NbVN [P4/nmm] / BEEF-vdW / bulk modulus: 257 GPa
GeInPt6 [No. 69] / PBEsol / formation energy: -0.18 eV per atom